* Si₃₂C₁₆O₄₈H₃₂ supercell representing OSG (SiCOH) with one CH₂ bridge per three oxygen bridges, one H2 molecule, single-cell bottleneck, center-to-nearest-atom distance 1.87 Å in the pristine glass, closest gas–glass approach 1.93 Å between H and H: rev-vdW-DF2 on r2SCAN+rVV10 geometries (remark: not checked against measurements; the glass is a bond-switching model) percolation barrier for permeation through the glass, measured from the free gas 0.09 eV, Ea for diffusion (highest transition state on the easiest route through the glass vs. the most stable site) 0.20 eV